DFT results

Task: estimate the r2SCAN+rVV10 result for Ag$_2$S [Cmcm, orthorhombic].
Answer: net magnetization 0.00 μ_B/atom

Task: estimate the HSE06 (on a learned potential's structures, which DFT didn't relax again where its forces were small, with any size correction from that potential's own relaxations, and in HSE06's lattice) result for Ca$_6$SnO$_8$ [Fm$\bar{3}$m, cubic] (ion: Cu, by: interstitial, directions: 1) (remark: here with no correction for the supercell's size).
Answer: HSE06 migration barrier of interstitial Cu along the lowest-energy path 3.44 eV

Q: What does DFT-r2SCAN give for TaAl$_2$B$_4$ [R$\bar{3}$m, rhombohedral]?
A: The average volume per atom is 10.0 Å³ per atom.

Q: What does DFT-HSE06 give for KTbCl$_4$ [P4/nbm, tetragonal] (remark: 4f levels left out)?
A: The calculated smallest direct gap is 4.79 eV.

Q: What does r2SCAN+rVV10 give for SrSnAs$_2$ [I4/mcm, tetragonal]?
A: The ρ$_{calc}$ is 5.72 g/cm³, the E$_{hull}$ (compound itself excluded from the hull) is 25 meV atom⁻¹ and the cohesive energy is 3.63 eV/atom.

Q: What does r2SCAN+rVV10 give for an AsS$_2$(10$\bar{1}$) slab [P2$_1$, monoclinic]?
A: The surface energy is 0.21 J m-2.

Task: estimate the DFT-r2SCAN result for WGe$_2$ [I4/mmm, tetragonal].
Answer: calculated E$_{gap}$ 0.00 eV

Q: What does DFT-r2SCAN give for a Mg$_2$RhHfTaO$_8$(100) slab [C2, monoclinic]?
A: The IP is 4.94 eV.

Q: What does r2SCAN+U give for Mg$_{32}$V$_7$MoO$_{40}$ [P4/m, tetragonal] (remark: the magnetic order is undecided)?
A: The net magnetization is 0.01 μ_B/atom.

Task: estimate the DFT-HSE06 result for Bi2O3 [Fd-3m] (no spin).
Answer: calculated smallest direct gap 4.37 eV and ρ$_{calc}$ 8.31 g/cm³
When Bi2O3 (monoclinic, P21/c) is measured, the density is 9.04 g/cm³. When Bi2O3 (β, tetragonal, P-421c) is measured, the band gap is 2.58 eV.

Q: What does r2SCAN+rVV10 give for the (01-12) surface of Na3ScF6 [R-3]?
A: The surface energy is 0.51 J m-2.

Q: What does r2SCAN+U+rVV10 give for a Fe$_6$O$_7$(001) slab [P1, triclinic]?
A: The surface energy is 0.44 J m-2.

Q: What does r2SCAN+U give for PbNiV2O8 [C2/m]?
A: The bulk modulus B$_0$ is 83 GPa.

Task: estimate the DFT-r2SCAN result for BaAu$_2$SnSe$_4$ [Pban, orthorhombic].
Answer: ρ$_{calc}$ 6.59 g/cm³, E$_{hull}$ (compound itself excluded from the hull) 33 meV atom⁻¹ and cohesive energy 3.60 eV/atom

Q: What does DFT-r2SCAN give for a Ti$_2$GeSi$_3$(113) slab [Amm2, orthorhombic] (slab: large)?
A: The ΔE_H* (r2SCAN) is -0.32 eV.

Q: What does r2SCAN+rVV10 give for Na$_7$Mg$_8$CdOF$_{23}$ [Pm, monoclinic]?
A: The E$_{hull}$ (compound itself excluded from the hull) is 31 meV atom⁻¹.